Relaxed structures from a DFT study of interstitial O near the interface of HfO2/SiO2 on Si(110)

They can include metastable forms and reference structures, such as a clean host or a free molecule. Learned potentials proposed many of the starting structures, and made any amorphous part.

A periodic cell (H8Hf68O261Si244, charge -2), relaxed in HSE06:
581
Lattice="10.8885 11.549 0 -10.8885 11.549 0 -0.6497 0.8591 35.8661" pbc="T T T"
Si 2.401 5.854 0.187
Si 2.403 17.4 0.191
Si -2.865 5.994 0.304
Si 1.175 7.907 0.333
Si -4.174 7.969 0.28
Si 6.718 7.968 0.277
Si -8.339 9.856 0.258
Si 2.548 9.857 0.256
Si 7.906 10.034 0.347
Si -2.864 17.539 0.309
Si 1.176 19.453 0.333
Si -2.983 10.033 0.35
Si -4.123 15.505 0.373
Si 6.767 15.507 0.375
Si 1.116 3.937 0.548
Si -4.388 11.925 0.531
Si 6.502 11.926 0.531
Si -2.779 13.592 0.536
Si 8.11 13.592 0.533
Si -8.295 13.681 0.479
Si 2.593 13.68 0.483
Si -9.65 11.769 0.573
Si 1.237 11.769 0.573
Si 1.116 15.486 0.556
Si 3.929 5.957 2.092
Si 3.93 17.505 2.096
Si -5.58 7.9 2.2
Si 5.309 7.9 2.194
Si -7 9.79 2.233
Si 3.89 9.791 2.229
Si -1.548 5.972 2.289
Si -0.166 7.911 2.293
Si -1.557 9.847 2.278
Si -5.537 15.609 2.286
Si 5.355 15.61 2.292
Si -1.546 17.521 2.294
Si -0.163 19.46 2.296
Si -1.556 21.396 2.276
Si -1.445 2.091 2.431
Si -5.707 11.746 2.406
Si 5.182 11.747 2.405
Si -1.446 13.639 2.433
Si -6.956 13.718 2.388
Si 3.934 13.719 2.391
Si -0.116 0.163 2.463
Si -0.189 4.05 2.451
Si -0.117 11.712 2.463
Si -0.189 15.597 2.461
Si 2.593 5.979 4.12
Si 2.595 17.527 4.125
Si -2.877 5.987 4.223
Si -4.268 7.884 4.175
Si 1.19 7.882 4.214
Si 6.619 7.885 4.171
Si -8.317 9.785 4.208
Si -2.891 9.8 4.218
Si 2.57 9.784 4.203
Si 7.996 9.8 4.215
Si -4.247 11.724 4.245
Si 6.642 11.726 4.242
Si -4.227 15.612 4.235
Si 6.662 15.613 4.243
Si -2.88 17.537 4.221
Si 1.193 19.432 4.218
Si 1.208 4.081 4.31
Si -9.639 11.724 4.317
Si 1.251 11.725 4.316
Si -8.346 13.698 4.274
Si -2.903 13.659 4.267
Si 2.545 13.698 4.28
Si 7.987 13.66 4.266
Si 1.211 15.629 4.318
Si 3.914 5.968 6.1
Si -5.602 7.879 6.112
Si -0.149 7.878 6.148
Si 5.279 7.88 6.103
Si -6.948 9.8 6.134
Si -1.525 9.798 6.149
Si 3.936 9.803 6.13
Si -5.607 11.736 6.149
Si 5.281 11.738 6.145
Si -5.604 15.6 6.137
Si -1.525 17.526 6.145
Si 3.92 17.517 6.102
Si -1.528 21.349 6.147
Si -1.52 2.121 6.183
Si -0.165 4.06 6.217
Si -1.532 5.976 6.152
Si -0.163 11.731 6.171
Si 10.722 11.731 6.171
Si -6.954 13.672 6.16
Si -1.519 13.667 6.183
Si 3.939 13.678 6.166
Si -0.164 15.605 6.228
Si 5.293 15.602 6.154
Si -0.146 19.433 6.156
Si -4.272 7.868 8.043
Si 6.609 7.878 8.034
Si -9.659 11.728 8.039
Si 1.234 11.737 8.039
Si -2.901 17.521 8.042
Si 1.199 4.038 8.139
Si -2.883 5.971 8.069
Si 2.572 5.951 8.066
Si 1.22 7.888 8.057
Si -8.296 9.808 8.073
Si -2.908 9.79 8.067
Si 2.575 9.805 8.061
Si 7.974 9.798 8.064
Si -4.25 11.733 8.061
Si 6.637 11.747 8.055
Si -8.321 13.672 8.071
Si -2.888 13.665 8.107
Si 2.585 13.676 8.088
Si 8.004 13.673 8.109
Si -4.25 15.587 8.06
Si 1.214 15.59 8.146
Si 6.642 15.598 8.082
Si 2.584 17.503 8.072
Si 1.235 19.44 8.063
Si 5.237 7.873 9.949
Si -0.186 11.71 9.874
Si 5.253 11.738 9.949
Si -1.473 17.534 9.9
Si -0.19 23.269 9.877
Si -1.486 2.115 10.019
Si 3.903 5.916 10.037
Si -1.526 5.981 9.977
Si -5.606 7.857 9.986
Si -0.151 7.878 9.954
Si -6.961 9.794 10.034
Si -1.528 9.794 9.975
Si 3.905 9.817 10.018
Si -5.626 11.737 9.962
Si -6.995 13.665 10.012
Si -1.478 13.655 10.011
Si 3.916 13.697 10.033
Si -5.59 15.562 9.993
Si 3.927 17.469 10.03
Si -0.137 19.454 9.964
Si -1.532 21.354 9.971
Si -0.175 4.073 10.06
Si -0.161 15.608 10.074
Si 5.347 15.589 10.052
Si -4.091 7.753 11.774
Si 1.247 7.862 11.842
Si 6.693 7.878 11.774
Si -9.759 11.718 11.761
Si -4.226 11.745 11.828
Si 1.128 11.721 11.761
Si 6.653 11.753 11.807
Si -8.513 13.707 11.837
Si -4.035 15.551 11.779
Si 6.947 15.682 11.826
Si -2.822 17.536 11.772
Si -2.896 9.786 11.904
Si 8.037 9.817 11.93
Si 8.038 13.616 11.938
Si 2.376 13.707 11.853
Si 1.239 19.394 11.875
Si 2.518 5.911 11.984
Si -8.373 9.821 11.957
Si 2.525 9.829 11.957
Si -2.786 13.584 11.964
Si 2.554 17.474 11.985
Si 1.005 4.027 12.112
Si -2.534 6.007 12.067
Si 1.036 15.607 12.127
Si -5.509 15.638 13.507
Si 5.414 15.647 13.518
Si -5.46 7.98 13.628
Si -5.741 11.952 13.58
Si 5.151 11.967 13.566
Si -7.038 13.872 13.586
Si 3.866 13.896 13.583
Si 5.371 7.994 13.676
Si -6.775 9.875 13.705
Si -0.156 11.667 13.695
Si -0.171 23.282 13.681
Si 4.065 5.986 13.782
Si 0.014 7.888 13.794
Si -1.445 9.668 13.778
Si 4.091 9.914 13.75
Si -1.635 17.517 13.771
Si 4.094 17.542 13.789
Si -0.102 19.292 13.771
Si -1.386 21.23 13.84
Si 9.133 13.409 14.034
Si -1.666 13.427 14.092
Si -0.463 15.525 14.134
Si -0.386 3.799 14.177
Si -1.051 5.994 14.591
O 1.191 11.751 14.687
O -9.757 12.032 14.698
H -5.004 12.18 14.823
H 5.915 12.222 14.787
O -4.529 8.336 14.936
H -2.623 17.728 14.865
H -2.46 6.241 15.007
O 6.356 8.321 14.95
O 1.006 8.328 15.079
O -7.543 14.302 15.124
O 3.314 14.331 15.11
O -5.226 15.506 15.171
O 5.648 15.503 15.194
O 0.802 19.225 15.181
O 3.53 5.452 15.278
O -2.139 9.347 15.252
O -7.032 9.619 15.325
O 3.525 17.022 15.283
O -2.161 20.91 15.267
O 3.903 9.737 15.39
O -2.657 13.019 15.374
O 8.214 12.988 15.374
O 0.295 3.555 15.666
O 0.2 15.781 15.653
Si -6.747 15.566 15.829
Si 4.127 15.58 15.833
O -0.045 5.937 15.911
Si -3.609 9.219 15.912
Si 7.253 9.24 15.921
O -4.036 10.777 16.127
O 6.805 10.791 16.118
Si -9.66 11.529 16.214
O 0.486 21.641 16.156
Si 1.255 11.612 16.281
Si 0.917 20.132 16.501
Si 0.931 8.777 16.612
Si -3.276 12.136 16.609
Si 7.592 12.133 16.618
O 0.39 10.316 16.693
Si -7.463 9.872 16.837
O -8.18 11.323 16.818
Si 3.466 9.992 16.9
O 2.739 11.443 16.89
O 0.591 12.893 16.937
Si -0.08 4.598 16.956
O 2.425 8.797 17.248
O -10.435 12.453 17.226
Si -0.167 16.08 17.184
O 2.394 20.198 17.155
O -3.705 8.471 17.33
O 7.171 8.508 17.345
O -1.516 16.971 17.34
O -1.637 5.091 17.429
O -6.793 15.461 17.421
O 4.051 15.47 17.427
O -4.36 12.973 17.502
O 6.535 12.986 17.535
O 8.743 11.631 17.647
O -2.091 11.692 17.622
O -0.097 19.666 17.646
O -0.033 8.05 17.656
O -0.341 3.227 17.994
O 1.106 5.195 17.999
O 1.025 16.849 17.968
O -6.399 9.893 18.058
O 4.54 10.005 18.117
O -0.503 14.771 18.072
Si 0.474 1.97 18.412
Si 0.478 13.544 18.385
O -3.853 17.474 18.634
Si -2.264 5.648 18.73
O -3.861 5.847 18.733
Si -2.266 17.346 18.697
O -8.915 13.804 19.022
O 1.92 13.934 19.026
O -1.901 7.264 19.105
Si -4.374 13.36 19.082
Si 6.519 13.374 19.115
Hf -4.001 7.904 19.153
Si -0.414 7.966 19.195
O -1.912 18.916 19.151
Hf -4.046 19.53 19.175
Si -0.419 19.606 19.2
O -3.592 14.729 19.32
Hf -7.28 15.262 19.312
Hf 3.651 15.295 19.344
O 7.296 14.736 19.383
Hf -1.742 11.118 19.451
Hf 9.143 11.207 19.501
Si 1.228 5.509 19.57
O 4.751 7.936 19.635
Si -6.657 9.486 19.622
Si 4.218 9.515 19.646
O -0.078 12.559 19.582
Si 1.239 17.145 19.567
O -0.152 1.127 19.724
O -6.087 7.919 19.674
O -5.88 13.607 19.737
O 5.008 13.621 19.758
O 2.825 17.145 19.794
O 2.82 5.576 19.865
O -3.161 9.618 19.851
O 7.717 9.658 19.885
O -3.612 12.171 19.933
O 0.601 18.603 19.936
O 0.562 6.95 19.971
O -0.531 9.402 19.955
O 7.269 12.19 19.985
O -0.523 21.029 19.965
O -8.146 9.787 20.125
O 2.731 9.836 20.13
O -1.922 16.575 20.078
O -1.911 4.992 20.18
O 0.586 4.351 20.509
O 0.55 16.012 20.477
O -5.886 16.325 20.472
O 4.999 16.345 20.549
O 5.23 10.123 20.748
O -5.653 10.172 20.681
Hf -3.916 16.115 20.694
Hf -3.902 4.57 20.771
O -4.232 18.286 20.999
O -4.191 6.734 21.053
Hf -9.288 13.046 21.064
Hf 1.619 13.015 21.051
O -7.884 14.514 21.136
O 2.995 14.512 21.132
Hf 4.434 6.628 21.352
Hf 4.508 18.22 21.431
Hf -3.969 10.777 21.546
O -1.842 11.307 21.49
Hf 6.915 10.766 21.589
O 9.026 11.288 21.554
O -7.723 12.04 21.784
O 3.176 12.042 21.793
Hf -0.787 4.619 21.939
Hf -6.294 13.646 21.939
Hf -0.816 16.307 21.92
O 3.06 7.969 22.005
O -10.168 11.214 21.992
O 0.72 11.209 21.963
Hf 4.589 13.663 21.966
O -4.505 14.62 22.043
O 3.108 19.539 22.045
O -1.345 7.484 22.127
Hf -8.406 10.017 22.122
Hf 2.475 10.004 22.133
O 6.384 14.615 22.098
O -1.372 18.961 22.087
Hf -0.9 9.454 22.212
Hf -0.917 20.965 22.218
O -2.858 16.591 22.514
O -2.81 5.029 22.579
O -3.11 9.238 22.579
O -5.223 12.004 22.611
O 5.657 12.018 22.628
O -3.103 20.751 22.591
O -1.463 2.847 22.72
O -1.426 14.499 22.692
O 1 2.18 22.834
O 3.382 5.585 22.781
Hf -3.145 7.14 22.822
O 1.015 13.704 22.806
O 3.398 17.153 22.804
Hf -3.204 18.674 22.803
O 0.936 20.331 22.912
O 0.492 5.565 23.006
O 0.939 8.804 22.952
O 0.527 17.131 23.004
O -5.281 7.408 23.13
O 5.573 7.398 23.092
Hf 10.141 12.411 23.234
Hf -0.762 12.46 23.209
Hf 1.764 6.988 23.436
Hf 1.791 18.551 23.455
O -7.129 14.437 23.711
Hf -3.31 14.499 23.724
O 3.748 14.455 23.72
O -7.106 10.036 23.754
O 3.77 10.023 23.756
O -2.657 12.579 23.843
Hf 7.576 14.437 23.771
O -1.113 10.528 23.873
O 8.236 12.499 23.926
O -1.096 22.017 23.888
O -4.917 16.246 24.446
O 5.961 16.233 24.482
Hf -6.885 16.382 24.501
Hf 4.001 16.392 24.53
Hf -6.024 8.51 24.621
Hf 4.858 8.487 24.603
O -4.612 10.134 24.645
O 6.265 10.125 24.628
Hf -5.913 11.695 24.558
Hf 4.951 11.674 24.562
Hf -8.975 13.841 24.724
Hf 1.897 13.858 24.717
O -2.568 18.273 24.748
O -2.572 6.744 24.778
O 3.308 7.114 24.83
O -4.83 13.434 24.796
O 6.048 13.411 24.821
O 3.324 18.681 24.857
O -10.675 12.674 25.008
O 0.178 12.722 24.994
O 3.111 12.338 25.244
O 2.086 4.273 25.256
O -7.749 12.328 25.258
O 2.077 15.835 25.269
O 0.673 6.806 25.374
Hf -2.616 10.532 25.395
Hf 8.271 10.557 25.398
O 0.681 18.371 25.371
O -2.941 15.087 25.64
O -2.953 3.517 25.668
Hf -3.752 5.454 26.021
O -5.032 7.091 26.016
O -1.188 9.217 25.979
Hf -3.753 17.003 26.007
O -5.037 18.644 25.993
O -1.224 20.753 26.005
Hf -1.099 7.339 26.125
Hf -1.106 18.883 26.115
O -2.012 12.029 26.451
O 8.914 12.015 26.485
O 3.896 5.41 26.641
O -6.393 9.238 26.6
O 4.478 9.226 26.586
O -5.63 11.81 26.63
O 5.206 11.805 26.63
Hf -4.433 13.897 26.732
O 3.882 16.967 26.66
Hf 1.759 5.671 26.782
Hf 6.424 13.904 26.754
Hf 1.743 17.236 26.799
O -9.28 13.605 26.882
O 1.586 13.609 26.875
Hf -10.976 12.072 27.05
Hf -0.113 12.081 27.028
O -3.518 9.847 27.078
O 7.339 9.893 27.075
O -6.471 14.109 27.211
O 4.395 14.119 27.221
O -2.306 6.133 27.335
O -2.319 17.694 27.329
Hf 4.442 7.339 27.448
O -9.15 10.834 27.379
O 1.718 10.845 27.363
Hf -7.63 12.352 27.402
Hf 3.23 12.357 27.398
O -4.654 15.823 27.406
O 6.221 15.83 27.429
Hf -6.443 7.347 27.459
O 0.149 4.693 27.575
O 2.426 7.537 27.605
O 0.131 16.237 27.569
O 2.432 19.097 27.613
Hf -5.17 10.212 27.904
Hf 5.681 10.214 27.897
O -0.158 7.451 28.001
O -0.142 18.976 27.988
Hf 1.11 9.048 28.265
Hf 1.114 20.592 28.276
Hf -6.484 15.738 28.416
Hf 4.382 15.751 28.428
O -0.415 1.77 28.479
O 2.465 4.558 28.462
O -0.502 10.47 28.482
O 6.834 13.137 28.499
O -4.044 13.177 28.505
O -0.441 13.319 28.46
O 2.441 16.114 28.475
O -0.489 22.012 28.497
Hf 1.044 3.056 28.693
Hf 1.023 14.604 28.686
O -5.553 8.514 28.937
O 5.319 8.51 28.926
Hf -1.116 5.689 28.982
O -6.595 11.442 29.01
O 4.262 11.442 29.009
Hf -1.13 17.236 28.976
O -5.986 17.619 29.021
O 4.884 17.627 29.037
O -8.256 13.385 29.265
O 2.612 13.392 29.264
O -2.63 4.633 29.732
O -2.837 11.296 29.688
O 8.068 11.291 29.716
O -2.641 16.18 29.734
Si -1.364 10.659 29.848
Si -1.348 22.209 29.866
Si -3.572 12.712 29.963
Si 7.312 12.698 29.965
O 0.196 4.346 30.135
O 1.743 8.968 30.069
O 0.181 15.89 30.131
O 1.748 20.513 30.079
O -6.21 14.851 30.323
O 4.669 14.853 30.327
O -1.631 9.196 30.38
O -1.602 20.747 30.406
Hf -5.531 7.24 30.634
Hf 5.359 7.237 30.62
Hf -6.785 12.693 30.583
Hf 4.09 12.696 30.578
O -2.551 13.751 30.634
O 8.323 13.751 30.627
O -1.171 18.298 30.648
O -1.165 6.753 30.654
O -0.456 11.513 30.869
O -4.859 12.47 30.898
O 6.016 12.461 30.891
O -0.431 23.066 30.877
O -3.668 7.593 31.022
O -3.668 19.157 31.003
Si -2.719 3.75 31.07
Si -2.718 15.3 31.074
Si -2.105 7.92 31.218
Si -2.104 19.467 31.219
O -6.897 8.404 31.393
O 3.987 8.397 31.378
Si 2.395 8.496 31.489
Si 2.398 20.046 31.5
O 0.437 2.333 31.666
Si 0.052 3.911 31.706
O 0.425 13.877 31.66
Si 0.048 15.458 31.704
Si -5.695 15.605 31.716
Si 5.19 15.606 31.72
O -6.039 17.154 31.698
O 4.843 17.155 31.706
O 1.788 7.057 31.913
O -4.1 15.453 31.884
O 6.787 15.458 31.878
O 1.795 18.604 31.921
O -1.501 4.087 32.108
O -7.587 11.784 32.129
O 3.291 11.792 32.126
Si -11.093 12.463 32.146
Si -0.22 12.459 32.138
O -1.502 15.642 32.112
O 1.101 4.677 32.663
O 1.998 9.526 32.654
O 1.103 16.221 32.656
O 1.994 21.076 32.662
O -1.916 8.323 32.773
O -6.459 14.676 32.828
O 4.43 14.677 32.833
O -1.931 19.85 32.781
O -1.603 12.659 32.944
O 9.294 12.661 32.943
Si -8.597 11.036 33.145
Si 2.283 11.036 33.138
O -10.011 11.804 33.128
O 0.863 11.793 33.115
Si 1.286 6.211 33.183
Si 1.29 17.752 33.185
O -0.182 6.63 33.675
O -0.179 18.17 33.675
Si -1.314 7.678 34.1
Si -1.313 19.214 34.105
O 2.27 6.423 34.473
Si -1.922 12.697 34.519
Si 8.967 12.698 34.517
Si -6.523 14.618 34.457
Si 4.364 14.618 34.461
O 2.271 17.961 34.478
O -8.133 10.932 34.707
O 2.745 10.935 34.7
O -2.466 6.882 34.902
H 5.174 8.791 34.947
O -2.71 11.331 34.909
O 8.177 11.332 34.904
O -2.735 14.038 34.941
O 8.151 14.039 34.936
O -8.063 14.62 34.941
O 2.824 14.62 34.946
O -2.457 18.416 34.916
H -5.72 8.795 34.951
O -0.631 8.829 35.008
O -5.839 13.25 35.005
O 5.048 13.249 35.007
O -5.761 15.963 34.966
O 5.125 15.963 34.971
O -0.63 20.37 35.008
O -0.508 1.244 35.249
O -0.504 12.793 35.245
H -0.472 4.622 35.272
H -0.476 16.17 35.283
